Computed values

| Formula | Space group | Functional | Energy of mixing ΔE_mix (reference states: Cd3ZnSe4 and Cd3ZnS4, both in space group Pmm2) [meV/atom] |
|---|---|---|---|
| Cd3ZnSe3S | Pm, no. 6 | DFT (LDA) | 2.083 |